Formula & Case & Theory & Remark & Result \\
\hline
step Si$_3$H$_8$* → SiH$_3$SiH$_2$SiH$_2$* + H* on O-precovered CsCl-type RuSi(110) (Ru/Si termination, 12.3 O nm⁻²) & surface cell area 0.97 nm² & RPBE//rev-vdW-DF2 & the surface itself rearranges; an adsorbed state may be short-lived; the layer rearranges into a lower form than its reference; the layer has a lower arrangement that the search missed; counts from the reactant's rearranged layer; the search may have missed a lower arrangement of the layer; may include a further rebuilding of the surface & activation energy of the reverse reaction from the separately adsorbed products 0.76 eV \\
the reaction HCOOH* → CHOH* + O* on Ru(10-15) precovered with 5.9 C2H5 per nm² & 1.35 nm² cell & r²SCAN+rVV10//rev-vdW-DF2 & the same calculation in rev-vdW-DF2 missed its lab check on clean surfaces' barriers; the layer rearranges into a higher form than its reference, and a lower one may exist; the layer rearranges into a lower form than its reference; the layer has a lower arrangement that the search missed; the search may have missed a lower arrangement of the layer & activation energy of the reverse reaction from the separately adsorbed products 1.64 eV \\
the reaction CH3CH2OH* → CH3CHOH* + H* on Rh(111) precovered with 3.0 PF3 per nm² & 1.01 nm² cell & RPBE//rev-vdW-DF2 & - & activation energy of the reverse reaction from the separately adsorbed products 0.69 eV; transition-state destabilization relative to the clean surface, both energies referenced to the gas (positive = less stable) 0.11 eV \\
the reaction SiH3CH3* → SiH2CH3* + H* on Si-terminated Mo3Si(110) precovered with 17.7 Si per nm² & 1.35 nm² cell & r²SCAN+rVV10//rev-vdW-DF2 & the same calculation in rev-vdW-DF2 missed its lab check on clean surfaces' barriers; the surface itself rearranges; the layer rearranges into a lower form than its reference; the search may have missed a lower arrangement of the layer & activation energy of the reverse reaction from the separately adsorbed products 1.52 eV \\